| formula | symmetry | case | method | remark | result |
|---|---|---|---|---|---|
| beta-Si<sub>3</sub>N<sub>4</sub> | - | point defect Hf<sub>Si</sub>, neutral | DFT (PBEsol) | its small supercell probably lowers the symmetry | on-site spring constant k<sub>min</sub> of hafnium in the most compliant direction 27.2 eV/Å²; on-site force constant of Hf along the intermediate principal axis 35.1 eV/Å²; largest eigenvalue of the on-site force-constant matrix of Hf 41.8 eV/Å² |
| formation of CH<sub>3</sub>N* and CH* from CH<sub>3</sub>NCH* on the Si-terminated (111) face of CoSi<sub>2</sub> precoated with silicon at 13.5 at./nm² | - | 1.12 nm² cell | harmonic transition-state theory on RPBE//rev-vdW-DF2 | the surface itself rearranges | 200 °C forward rate constant, log10(k/s⁻¹) -0.2; 300 °C forward rate constant, log10(k/s⁻¹) 2.1; 400 °C forward rate constant, log10(k/s⁻¹) 3.7; 300 °C reverse rate constant per site at unit coverages, log10(k/s⁻¹) -4.5 |
| zinc-blende GaP | - | point defect Hf<sub>Ga</sub>, charge +1 | DFT (PBEsol) | from a small supercell, whose images affect the defect strongly | radial distance R of the 4 nearest P atoms from Hf 2.48 Å; Hf–P stretching force constant for the 4 nearest P neighbors 9.6 eV/Å² |
| Si(110) surface with all other sites capped by H | - | band of the bend of SiH bonded to Si (mixed with the bend of SiH bonded to three Si; one mode per cell) at the reacting site after the step SiH2Cl* → SiH* + HCl(g) (at two bonded surface atoms (Si-SiH2Cl and Si-H)), 1.3 nm² cell | DFT (PBEsol) | not checked against measurements; the product may have lower forms | surface-normal component of the infrared intensity per cell 2.3 km/mol |
| transition state in the aqueous cleavage of the Sc-O bond of Sc(OH)F(H2O)-OSc(OH)2(H2O) (a cluster model of Sc2O3) by OH⁻ | - | 3 further explicit waters, etchant at 1 mol/L, hydrolysis; at this point: Sc-O breaks | ωB97M-V/SMD//B3LYP-D4 | - | bond order (Wiberg) of the Sc–O linkage to the departing fragment 0.06; net atomic charge of the scandium centre from intrinsic atomic orbitals 1.41 e; charge of the departing O atom in the intrinsic atomic orbital basis -0.89 e |
| the reaction CH3F* → CH3* + F* on Si-terminated PtSi(011) (axes b < a < c) | - | - | RPBE//rev-vdW-DF2 | - | forward activation barrier from the adsorbed reactant 0.54 eV; transition-state level on the energy profile, with the gas-phase reactant as zero 0.62 eV |
| SiCl3N(CH3)2 adsorbed on Ni/Si-terminated NiSi(111) | - | - | rev-vdW-DF2 | this method missed its lab check on binding energies | Gibbs adsorption energy within the harmonic approximation at 200 °C and 10 Pa 0.73 eV; Gibbs adsorption energy within the harmonic approximation at 300 °C and 10 Pa 1.02 eV; Gibbs adsorption energy within the harmonic approximation at 400 °C and 10 Pa 1.31 eV |
| RuAl | No. 221 | Fe diffusion via vacancies, on Al's site, paired with a vacancy of Al | r2SCAN meta-GGA | not checked against measurements; activation energies built on it missed their lab check | barrier to long-range 3D migration 3.96 eV; maximum saddle-point energy of the dopant-moving jumps, with the lowest dopant–vacancy pair as zero 3.96 eV |